- orthorhombic NiCoGeSi (space group Pmc2₁), (010)-oriented surface, 11.8 Å film: PBEsol work function 4.36 eV
- Nb3Al8 (space group C2/m): PBE volume 16.2 Å³/atom
- monoclinic TaAsP (space group C2/m): PBE volume 17.3 Å³/atom
- tetragonal Pb₄C₃Ge (space group P4̄m2): PBEsol (remark: doubtful) density of states within about 0.4 eV of the Fermi level 0.203 states/eV per atom
- orthorhombic SnSi₅ (space group Imm2), (010)-oriented surface, 17.8 Å film, hydrogen-capped: LAK (remark: doubtful: it includes the strain energy of another functional's geometry) surface energy relative to the bulk and H2 molecules 0.054 J/m²
- TaSiC2 (space group R3m), (11-20) surface, 4.8 Å film: r2SCAN density of states within about 0.2 eV of the Fermi level 0.245 states/eV per atom
- cubic SnPd₂Li (space group Fm3̄m), Fe atom occupying a Pd lattice site (FePd), 1 in 16: AM05 density of states within about 0.4 eV of the Fermi level 0.442 states/eV per atom, spin polarisation near the Fermi level -9.59 %, net spin moment of the cell 2.086 μB, largest spin moment on one atom 2.283 μB
- 3R-molybdenum(IV) selenide: PET-OMat-S+D3(BJ) (machine-learned potential) volume 19.7 Å³/atom
- layered LiCoO2 (space group R-3m), F substituting for O, 1 in 14: PBE net spin moment of the cell 1 μB, largest spin moment on one atom 0.280 μB
- orthorhombic VReS₃Te (space group Pmn2₁): SCAN electron effective mass 0.51 m_e
- triclinic Si₇C (space group P1̄), N atom occupying a C lattice site (NC), 1 in 4: WC density of states within about 0.4 eV of the Fermi level 0.132 states/eV per atom
- monoclinic Ni₃Pt₂ (space group C2/m): rSCAN (remark: doubtful: it includes the strain energy of another functional's geometry) formation energy -0.09 eV/atom
- rhombohedral Bi₂GaScO₆ (space group R3): PBE (remark: doubtful) hole mass (harmonic mean over directions) 1.957 m_e
- trigonal Mo₂W₂Se₇Te (space group P3m1), neutral W-on-Mo antisite (WMo) (next to 3 Se and 3 Te), 36-atom cell, from the pure elements: MACE-MPA-0+D3(BJ) (machine-learned potential) formation energy 0.45 eV
- trigonal MgCdSSe (space group P3m1): MACE-MPA-0 (machine-learned potential) formation energy -0.98 eV/atom
- trigonal Al₂PAs (space group P3m1), (112̄0)-oriented surface, 7.9 Å film: MACE-MPA-0 (machine-learned potential) surface energy 0.64 J/m2
- rhombohedral Zr₄Nd₃LaO₁₄ (space group R3̄m): PBEsol density 6.413 g/cm³, mean distance to the nearest neighbour 2.144 Å, lattice constant a 7.510 Å, lattice constant c 18.45 Å, mean distance from Nd to its 8 nearest neighbours 2.495 Å, mean distance from La to its 8 nearest neighbours 2.516 Å
- monoclinic WNbS₄ (space group Cm), 2D slab, 1 layer: PBE (remark: doubtful: it includes the strain energy of another functional's geometry) formation energy -0.93 eV/atom
- 1T-titanium(IV) selenide, 2D slab, 1 layer: rev-vdW-DF2 density of states within about 0.2 eV of the Fermi level 0.334 states/eV per atom
- rock salt hafnium(III) nitride (space group Fm3̄m), neutral H interstitial defect (Hᵢ), 32-atom cell, Hf-rich: PET-OMAD-S (machine-learned potential) formation energy 1.40 eV
- orthorhombic AlIrCu (space group Pmmm), Ag atom occupying a Cu lattice site (AgCu), 1 in 8: PBEsol lattice constant a 2.787 Å, lattice constant b 4.103 Å, lattice constant c 4.274 Å, mean distance from the doped site to its 10 nearest neighbours 2.820 Å, change in volume per atom 1.475 %
- trigonal AlTaTiC (space group P3̄m1): r2SCAN density of states within about 0.4 eV of the Fermi level 0.293 states/eV per atom
- Cd4P6ICl (space group C2): PBEsol (remark: doubtful: differences from other cells or methods may come from unequal k-meshes, smearings or other settings) static dielectric constant 16.6
- trigonal VSe₂ (vanadium(IV) selenide) (space group P3̄m1): PBEsol density of states within about 0.2 eV of the Fermi level 0.790 states/eV per atom, mean Fermi velocity 3.108 10⁵ m/s, largest spin moment on one atom 0.000 μB